Simulation summary

ordered Ta0.5Nb0.5AsP in #8 | B3LYP (remark: doubtful: the step to a band edge, which was taken from another method's bands, may not hold here) | calculated band gap: 0.47 eV